1. CuNi3Ru4 (P2/m, #10): vdW-DF3-opt2 (remark: doubtful: the average over energy may be far from the value at the Fermi level itself, and can even change the other way) average DOS within approximately ±0.2 eV of the Fermi level 1.312 states/eV per atom
2. CaYCo2Si (Imm2), on the lattice of CaYCo2Ga: vdW-DF-cx average DOS within approximately ±0.2 eV of the Fermi level 0.939 states/eV per atom
3. AlC2SiZr4 (P-6m2, #187): DFT-r2SCAN average DOS within approximately ±0.2 eV of the Fermi level 0.378 states/eV per atom
4. TlMnOSe (P4/nmm): DFT (LDA) average DOS within approximately ±0.2 eV of the Fermi level 0.526 states/eV per atom, near-EF spin polarization 61.88 %, maximum local spin moment 3.416 μB
5. tetragonal RuTa, (100)-plane biaxial strain: +0.5%: TPSS average DOS within approximately ±0.2 eV of the Fermi level 1.006 states/eV per atom, average electron speed at the Fermi level 4.854 10⁵ m/s, energy difference ΔE with respect to the unstrained lattice 0.806 meV/atom, average in-plane stress (σxx + σyy)/2 (tensile > 0) 1.905 GPa
6. Cu7Sn3 (C2/m, #12), uniaxial [001] strain of -1.5%: DFT-PBEsol average DOS within approximately ±0.2 eV of the Fermi level 0.315 states/eV per atom
7. Hf2ReS5Te (Cm): DFT (LDA) (remark: doubtful: the average over energy may be far from the value at the Fermi level itself, and can even change the other way) average DOS within approximately ±0.2 eV of the Fermi level 0.498 states/eV per atom
8. Zr2Te (Cmcm): DFT-r2SCAN average DOS within approximately ±0.2 eV of the Fermi level 0.568 states/eV per atom
9. Nb2S3Se3V (P3m1, #156), using the TaNb2S3Se3 cell parameters: r2SCAN+SOC average DOS within approximately ±0.2 eV of the Fermi level 0.609 states/eV per atom, maximum local spin moment 1.353 μB, largest single-atom μ_orb (magnitude) 0.023 μB
10. CHf4NSi2 (P-3m1, #164): HSE12s average DOS within approximately ±0.2 eV of the Fermi level 0.293 states/eV per atom, VRH shear modulus G 116.1 GPa, Young's modulus E in the Hill approximation 287.9 GPa, elastic constant C11 301.0 GPa, elastic constant C12 104.6 GPa, elastic constant C13 129.0 GPa
11. AlGeHf (Cmcm, #63), (001)-plane biaxial strain: -0.75%: DFT-r2SCAN average DOS within approximately ±0.2 eV of the Fermi level 0.412 states/eV per atom, energy difference ΔE with respect to the unstrained lattice 1.090 meV/atom, average in-plane stress (σxx + σyy)/2 (tensile > 0) -1.181 GPa
12. Cl6In2RbTi (R3, #146): BLYP average DOS within approximately ±0.2 eV of the Fermi level 0.548 states/eV per atom, near-EF spin polarization 100 %, maximum local spin moment 0.949 μB
13. AsTe (Fm-3m, #225), uniaxial [001] strain of -1%: DFT (LDA) average DOS within approximately ±0.2 eV of the Fermi level 0.490 states/eV per atom, average electron speed at the Fermi level 15.86 10⁵ m/s, energy difference ΔE with respect to the unstrained lattice 1.164 meV/atom, uniaxial stress σ (positive in tension) -1.596 GPa
14. MoRu3 (Pmm2, #25), uniaxial [010] strain of +1%: DFT-r2SCAN average DOS within approximately ±0.2 eV of the Fermi level 0.889 states/eV per atom, average electron speed at the Fermi level 4.706 10⁵ m/s, energy difference ΔE with respect to the unstrained lattice 2.156 meV/atom, uniaxial stress σ (positive in tension) 5.106 GPa
15. IrRu5 (Cmmm, #65), (001)-plane biaxial strain: -2%: TM average DOS within approximately ±0.2 eV of the Fermi level 0.981 states/eV per atom
16. InTi5 (Cmmm, #65), uniaxial [010] strain of -0.75%: DFT-r2SCAN average DOS within approximately ±0.2 eV of the Fermi level 1.268 states/eV per atom